DFT results

Ga2SiTe (I-42d)
functional: HSE06 with spin-orbit coupling where it matters, over all directions
me*: 0.38 mₑ

TmZnAsO (P4/nmm)
functional: HSE06 with spin-orbit coupling where it matters, over all directions
remark: without spin-orbit coupling
me*: 0.35 mₑ

normal spinel MgIn2S4
functional: HSE06 with spin-orbit coupling where it matters, over all directions
me*: 0.40 mₑ

AgInSiS4 (I-4, tetragonal)
functional: HSE06 with spin-orbit coupling where it matters, over all directions
me*: 0.30 mₑ